With r²SCAN, we obtain for trigonal BaVTeO6 (#163) (T/K = 300) a cutoff frequency for 50% of the phonon heat transport of 56 cm-1 and a cutoff frequency for 90% of the phonon heat transport of 175 cm-1.
Calculations on CrP2O8 (C2/c) (at 300 K) with r²SCAN yield a median heat-carrier speed in the most thermally conductive direction of 3.1 km/s and a τ_median of heat carriers along the axis of largest κ of 5.3 ps.
Calculations on monoclinic Cs2GeSe4 (#12) (T/K = 300) with r2SCAN+rVV10 yield a frequency at 50% cumulative lattice thermal conductivity for 100 nm grains of 25 cm-1 and a frequency at 90% cumulative lattice thermal conductivity for 100 nm grains of 56 cm-1.
Calculations on conduction electrons in half-Heusler YPtSb with HSE06 + spin-orbit coupling yield a Seebeck coefficient S at T = 600 K and doping concentration 1e+18 cm⁻³ of -631 uV/K, a Seebeck coefficient S at T = 600 K and doping concentration 1e+19 cm⁻³ of -475 uV/K, a Seebeck coefficient S at T = 600 K and doping concentration 1e+20 cm⁻³ of -290 uV/K and a Seebeck coefficient S at T = 600 K and doping concentration 1e+21 cm⁻³ of -121 uV/K.